trigonal ZrSiC$_{2}$ (P3m1) by PBEsol → lowest optical phonon at the zone centre (negative if imaginary) 167.7 cm⁻¹, mean lattice thermal conductivity at 300 K 35.63 W/(m K), lattice thermal conductivity across the c axis at 300 K 42.94 W/(m K), lattice thermal conductivity along the c axis at 300 K 20.99 W/(m K), mean lattice thermal conductivity at 300 K with a single isotope of each element 37.60 W/(m K)
Ruddlesden-Popper Sr2TiO4 (I4/mmm), -3% biaxial strain in the (001) plane by PBEsol → lowest optical phonon at the zone centre (negative if imaginary) 127.9 cm⁻¹